Task: estimate the DFT (r2SCAN) result for Ga<sub>In</sub> (11-fold site) in trigonal Ni<sub>4</sub>Ag<sub>3</sub>In<sub>3</sub> (P-3m1) (1 in 9).
Answer: cell length a 4.285 Å, lattice constant c 10.33 Å, mean dopant–neighbour distance over the 11 closest atoms 2.779 Å and ΔV/V (per-atom volumes) -1.109 %